DFT results

formula & case & functional & remark & result \\
\hline
the aqueous oxidation of the Ge-Si bond of Ge(SiH3)2(OH)-SiH3 (a cluster model of SiGe) by ClO⁻ & 3 further explicit waters, etchant at 1 mol/L, an alternative to the lowest path found, one-step oxidation & r²SCAN-D4/SMD//B3LYP-D4 & this method missed its lab check; only the oxidant's O transfer was searched, and its Cl transfer may be much faster; ωB97M-V's barriers for Ge and SiGe are far above those from measured etch rates & ΔG‡(25 °C, largest rise from reactants or any earlier minimum) 38.7 kJ/mol \\
the aqueous cleavage of the Si-H bond of Si-H on the dimer of a nine-atom cage cut from Si(100) and capped with H (a cluster model of silicon) by acid hydrolysis with H3O⁺ & 3 further explicit waters, etchant at 1 mol/L, direct path with no adduct & ωB97M-V/C-PCM//B3LYP-D4 & this method missed its lab check; probably too high, as the hydronium must stay beside the bond & ΔG‡(25 °C, largest rise from reactants or any earlier minimum) 185.1 kJ/mol; decadic logarithm of the Eyring–Polanyi rate per bond in s⁻¹ at 25 °C with etchant at 1 mol dm⁻³ -19.6 \\
aqueous Si-Si bond oxidation by H$_{2}$O$_{2}$ with added NH$_{3}$ in the SiHF$_{2}$-SiH$_{3}$ cluster used to model silicon & stepwise oxidation, alternative to the lowest path found, 3 added explicit waters, 1 M preassembled etchant & ωB97M-V/C-PCM//B3LYP-D4 & this method missed its lab check & ΔG‡(25 °C, largest rise from reactants or any earlier minimum) 30.9 kJ/mol \\
acid hydrolysis of the Si-O bond in the silicon oxynitride cluster model Si(OH)$_{3}$-OSi(NH$_{2}$)$_{3}$ by aqueous H$_{3}$O⁺ & associative attack at 1 molar etchant, with 3 more water molecules included explicitly & ωB97M-V/SMD//B3LYP-D4 & this method missed its lab check & ΔG‡(25 °C, largest rise from reactants or any earlier minimum) 92.4 kJ/mol; decadic logarithm of the Eyring–Polanyi rate per bond in s⁻¹ at 25 °C with etchant at 1 mol dm⁻³ -3.4; common logarithm of the per-bond second-order rate constant k$_{2}$ in L mol⁻¹ s⁻¹ (Eyring theory, 25 °C, infinite dilution) 0.4 \\